Calculated properties

We ran WC on SrCuAgTe2 (I-4m2) (remark: doubtful: it includes the strain energy of another functional's geometry) and found that its energy of mixing from SrAg2Te2 and SrCu2Te2 in the I4/mmm structure is 32.91 meV/atom.